Calculated properties

Crystal  Space group  Method  Result
Mg5In2Si2  Cmce, No. 64  r2SCAN  interband part of Im ε(ω) at a photon energy of 0.5 eV 58; interband part of Im ε(ω) at a photon energy of 0.75 eV 51; interband part of Im ε(ω) at a photon energy of 1 eV 42; interband part of Im ε(ω) at a photon energy of 1.25 eV 49; interband part of Im ε(ω) at a photon energy of 1.5 eV 45; interband part of Im ε(ω) at a photon energy of 2 eV 25
HoPd2Ge  Pnma, No. 62  r2SCAN  interband part of Im ε(ω) at a photon energy of 3 eV 12; interband part of Im ε(ω) at a photon energy of 5 eV 7.3
SrMgRh  P-62m, No. 189  r2SCAN  interband part of Im ε(ω) at a photon energy of 0.5 eV 65; interband part of Im ε(ω) at a photon energy of 0.75 eV 51; interband part of Im ε(ω) at a photon energy of 1 eV 34; interband part of Im ε(ω) at a photon energy of 1.25 eV 35; interband part of Im ε(ω) at a photon energy of 1.5 eV 23; interband part of Im ε(ω) at a photon energy of 2 eV 14
Yb2Cu2Al  Immm, No. 71  r2SCAN  interband part of Im ε(ω) at a photon energy of 3 eV 4.9; interband part of Im ε(ω) at a photon energy of 5 eV 5.3
La2AuN  Pnma  r2SCAN+rVV10  interband part of Im ε(ω) at a photon energy of 0.5 eV 64; interband part of Im ε(ω) at a photon energy of 0.75 eV 40; interband part of Im ε(ω) at a photon energy of 1 eV 22; interband part of Im ε(ω) at a photon energy of 1.25 eV 15; interband part of Im ε(ω) at a photon energy of 1.5 eV 6.9; interband part of Im ε(ω) at a photon energy of 2 eV 5.5
ScMn2CP  Cmcm  r2SCAN  interband part of Im ε(ω) at a photon energy of 3 eV 12; interband part of Im ε(ω) at a photon energy of 5 eV 9.4
MgPd5P2  Immm, No. 71  r2SCAN  interband part of Im ε(ω) at a photon energy of 0.5 eV 71; interband part of Im ε(ω) at a photon energy of 0.75 eV 49; interband part of Im ε(ω) at a photon energy of 1 eV 33; interband part of Im ε(ω) at a photon energy of 1.25 eV 23; interband part of Im ε(ω) at a photon energy of 1.5 eV 16; interband part of Im ε(ω) at a photon energy of 2 eV 15
CaMgBi2  P4/nmm, No. 129  r2SCAN+rVV10  interband part of Im ε(ω) at a photon energy of 3 eV 17; interband part of Im ε(ω) at a photon energy of 5 eV 7.3
Cu3Zn4Ga  Pmma  r2SCAN  interband part of Im ε(ω) at a photon energy of 3 eV 11; interband part of Im ε(ω) at a photon energy of 5 eV 6.2
NiIn2  Fddd, No. 70  r2SCAN  interband part of Im ε(ω) at a photon energy of 0.5 eV 102; interband part of Im ε(ω) at a photon energy of 0.75 eV 69; interband part of Im ε(ω) at a photon energy of 1 eV 40; interband part of Im ε(ω) at a photon energy of 1.25 eV 29; interband part of Im ε(ω) at a photon energy of 1.5 eV 16; interband part of Im ε(ω) at a photon energy of 2 eV 18
YAg2Zn9  R-3m  r2SCAN  interband part of Im ε(ω) at a photon energy of 0.5 eV 83; interband part of Im ε(ω) at a photon energy of 0.75 eV 50; interband part of Im ε(ω) at a photon energy of 1 eV 41; interband part of Im ε(ω) at a photon energy of 1.25 eV 41; interband part of Im ε(ω) at a photon energy of 1.5 eV 34; interband part of Im ε(ω) at a photon energy of 2 eV 29
Ca3Mg8Zn3  Immm, No. 71  r2SCAN  interband part of Im ε(ω) at a photon energy of 3 eV 5.3; interband part of Im ε(ω) at a photon energy of 5 eV 2.3
HfPtAl5  P4/mmm  r2SCAN  interband part of Im ε(ω) at a photon energy of 0.5 eV 54; interband part of Im ε(ω) at a photon energy of 0.75 eV 33; interband part of Im ε(ω) at a photon energy of 1 eV 23; interband part of Im ε(ω) at a photon energy of 1.25 eV 22; interband part of Im ε(ω) at a photon energy of 1.5 eV 27; interband part of Im ε(ω) at a photon energy of 2 eV 19
Hf2Rh3In2  R-3m, No. 166  r2SCAN  interband part of Im ε(ω) at a photon energy of 3 eV 11; interband part of Im ε(ω) at a photon energy of 5 eV 15
YHf2Pt2  I4/mmm, No. 139  r2SCAN  interband part of Im ε(ω) at a photon energy of 0.5 eV 28; interband part of Im ε(ω) at a photon energy of 0.75 eV 30; interband part of Im ε(ω) at a photon energy of 1 eV 27; interband part of Im ε(ω) at a photon energy of 1.25 eV 18; interband part of Im ε(ω) at a photon energy of 1.5 eV 18; interband part of Im ε(ω) at a photon energy of 2 eV 14
Ba2Ni2In3  C2/m, No. 12  r2SCAN  interband part of Im ε(ω) at a photon energy of 3 eV 10; interband part of Im ε(ω) at a photon energy of 5 eV 5.9
Sr2CoFeO6  I4/mmm, No. 139  r2SCAN+U  interband part of Im ε(ω) at a photon energy of 3 eV 6.3; interband part of Im ε(ω) at a photon energy of 5 eV 1.1
Sr2Pd6GeBi  C2/m  r2SCAN  interband part of Im ε(ω) at a photon energy of 0.5 eV 63; interband part of Im ε(ω) at a photon energy of 0.75 eV 30; interband part of Im ε(ω) at a photon energy of 1 eV 21; interband part of Im ε(ω) at a photon energy of 1.25 eV 19; interband part of Im ε(ω) at a photon energy of 1.5 eV 20; interband part of Im ε(ω) at a photon energy of 2 eV 16
Mn3Co  P4/mmm  r2SCAN  interband part of Im ε(ω) at a photon energy of 0.5 eV 19; interband part of Im ε(ω) at a photon energy of 0.75 eV 26; interband part of Im ε(ω) at a photon energy of 1 eV 17; interband part of Im ε(ω) at a photon energy of 1.25 eV 16; interband part of Im ε(ω) at a photon energy of 1.5 eV 21; interband part of Im ε(ω) at a photon energy of 2 eV 20
Ni2PtSb  P4/mmm, No. 123  r2SCAN  interband part of Im ε(ω) at a photon energy of 0.5 eV 34; interband part of Im ε(ω) at a photon energy of 0.75 eV 27; interband part of Im ε(ω) at a photon energy of 1 eV 23; interband part of Im ε(ω) at a photon energy of 1.25 eV 28; interband part of Im ε(ω) at a photon energy of 1.5 eV 48; interband part of Im ε(ω) at a photon energy of 2 eV 26
Y4NiPd3  Pm, No. 6  r2SCAN  interband part of Im ε(ω) at a photon energy of 3 eV 9.4; interband part of Im ε(ω) at a photon energy of 5 eV 6.8
BaCu2Sb2  I4/mmm  r2SCAN  interband part of Im ε(ω) at a photon energy of 0.5 eV 28; interband part of Im ε(ω) at a photon energy of 0.75 eV 12; interband part of Im ε(ω) at a photon energy of 1 eV 8.4; interband part of Im ε(ω) at a photon energy of 1.25 eV 9.8; interband part of Im ε(ω) at a photon energy of 1.5 eV 12; interband part of Im ε(ω) at a photon energy of 2 eV 18
Sr2Ag6GaAl  C2/m, No. 12  r2SCAN  interband part of Im ε(ω) at a photon energy of 3 eV 4.5; interband part of Im ε(ω) at a photon energy of 5 eV 3.5
Cu8ZnIn3  R3m  r2SCAN  interband part of Im ε(ω) at a photon energy of 0.5 eV 77; interband part of Im ε(ω) at a photon energy of 0.75 eV 16; interband part of Im ε(ω) at a photon energy of 1 eV 8.1; interband part of Im ε(ω) at a photon energy of 1.25 eV 22; interband part of Im ε(ω) at a photon energy of 1.5 eV 40; interband part of Im ε(ω) at a photon energy of 2 eV 19
Ta5Nb6Sb  Immm, No. 71  r2SCAN  interband part of Im ε(ω) at a photon energy of 3 eV 16; interband part of Im ε(ω) at a photon energy of 5 eV 18
MgRhSb  F-43m, No. 216  r2SCAN  interband part of Im ε(ω) at a photon energy of 3 eV 2.6; interband part of Im ε(ω) at a photon energy of 5 eV 4.4
Y6NiRh5  Cmmm, No. 65  r2SCAN  interband part of Im ε(ω) at a photon energy of 3 eV 10; interband part of Im ε(ω) at a photon energy of 5 eV 8.4
PdPt3Sb8  R-3, No. 148  r2SCAN  interband part of Im ε(ω) at a photon energy of 3 eV 26; interband part of Im ε(ω) at a photon energy of 5 eV 7.8
CaIrCuSi2  I-4m2, No. 119  r2SCAN  interband part of Im ε(ω) at a photon energy of 3 eV 7.4; interband part of Im ε(ω) at a photon energy of 5 eV 6.6
Ti4Zn2CN  P-3m1, No. 164  r2SCAN  interband part of Im ε(ω) at a photon energy of 0.5 eV 29; interband part of Im ε(ω) at a photon energy of 0.75 eV 39; interband part of Im ε(ω) at a photon energy of 1 eV 29; interband part of Im ε(ω) at a photon energy of 1.25 eV 25; interband part of Im ε(ω) at a photon energy of 1.5 eV 18; interband part of Im ε(ω) at a photon energy of 2 eV 14
Hf4ZnSnC2  P-6m2, No. 187  r2SCAN  interband part of Im ε(ω) at a photon energy of 3 eV 10; interband part of Im ε(ω) at a photon energy of 5 eV 8.9
Ca3Mg4Si4  Immm, No. 71  r2SCAN  interband part of Im ε(ω) at a photon energy of 3 eV 22; interband part of Im ε(ω) at a photon energy of 5 eV 5.1